Simulation summary

SrPbCl2I2 [P-1] by vdW-DF-C09 -> lowest optical phonon at the zone centre (negative if imaginary) 28.10 cm⁻¹
Ge2S3 [R-3], -1% uniaxial strain along [0001] by r2SCAN+rVV10 -> lattice constant a 6.096 Å, lattice constant c 19.65 Å, density 3.803 g/cm³, mean distance to the nearest neighbour 2.403 Å, shortest distance from S to its first shell of neighbours 2.393 Å, longest distance from S to its first shell of neighbours 2.443 Å